Crystal	Space group	Functional	Result
rhombohedral Na2CaPbF6	R3	DFT (r2SCAN)	mh* (ab plane) 18 m_0; hole effective mass along the c axis 4.3 m_0
orthorhombic Ba3ReO5Cl2	Cmcm	DFT (r2SCAN)	electric field gradient Vzz at Re 62.5 ×10²¹ V/m²; EFG asymmetry parameter η at the Re site 0.01; abs(CQ) for Re 2934 MHz; highest ν_NQR(Re) 880 MHz
K3TiCl6	P21/c	r2SCAN+U+rVV10	net magnetization 0.10 μB per atom
tetragonal EuRuOsP2	I-4m2	DFT (r2SCAN)	Os–P nearest-neighbor distance 2.32 Å; Ru–P nearest-neighbor distance 2.32 Å; Eu–P nearest-neighbor distance 3.25 Å
tetragonal NaAgC2	P4/mmm	DFT (r2SCAN)	DOS effective mass md* of the conduction band 0.69 m_0; conduction band effective density of states Nc at 300 K 1.4e+19 cm⁻³; spacing of the two lowest CBs 3.98 eV; mh 0.93 m_0; m*_DOS,h 0.93 m_0; effective DOS Nv (T = 300 K) 2.3e+19 cm⁻³
Sr2Pd4GeBi3	P-4m2	DFT (r2SCAN)	wavelength at the reflectance minimum 470 nm; R at the reflectance dip 29 %
tetragonal Y2CoZn	P4/mmm	DFT (r2SCAN)	orbital-resolved DOS at EF for Y 4d (eV⁻¹ per Y atom) 0.63; orbital-resolved DOS at EF for Co 3d (eV⁻¹ per Co atom) 0.25; orbital-resolved DOS at EF for Zn 3d (eV⁻¹ per Zn atom) 0.013
monoclinic Ca4PdN	C2/c	DFT (r2SCAN)	unscreened Drude plasma energy 2.45 eV; lowest bare plasma energy over all polarisations 1.58 eV; position of the lowest plasmon resonance 10.00 eV; quasi-static Q_LSPR (−ε1/ε2) at 633 nm 0.34; percentage of solar radiation absorbed by an opaque slab 52 %; daylight transmission at 10 nm thickness 60 %